trigonal La2GdO4 (P-3m1, No. 164) by r2SCAN meta-GGA → volume 17.5 Å³ per atom
hexagonal Na2TcPb (P-6m2, No. 187) by r2SCAN meta-GGA → volume 25.3 Å³ per atom
trigonal PtWSe3 (P312, No. 149) by r²SCAN+rVV10 → volume 20.6 Å³ per atom
triclinic BiNbSb2Te6 (P1, No. 1), spin-paired calculation by r²SCAN+rVV10 → volume 31.7 Å³ per atom
monoclinic Ba2Sm2Mn4O11 (P2, No. 3) by r2SCAN meta-GGA → volume 12.5 Å³ per atom
triclinic SbAsS3 (P-1, No. 2) by r2SCAN meta-GGA → volume 29.4 Å³ per atom
Mg2HfV (P4/nmm) by r2SCAN meta-GGA → volume 20.1 Å³ per atom
orthorhombic Cr3BS6 (Pnma, No. 62) by r²SCAN+rVV10 → volume 16.2 Å³ per atom
orthorhombic Ba2ReO3N (Cmcm, No. 63) by r2SCAN meta-GGA → volume 15.4 Å³ per atom
triclinic V5O6 (P-1, No. 2) by r2SCAN meta-GGA → volume 10.1 Å³ per atom
CuIn3Si2 (C2/m) by r2SCAN meta-GGA → volume 21.9 Å³ per atom
YIn2N3 (Cmc21) by r2SCAN meta-GGA → volume 16.4 Å³ per atom